Formula; Space group; Method; Result
hexagonal Ag3Cu2In; P-6m2, hexagonal; PET-OMat-S (machine-learned potential); heat of formation 0.13 eV atom⁻¹
cubic Y3AlN; Pm-3m, cubic; r2SCAN meta-GGA; bulk elastic modulus 94 GPa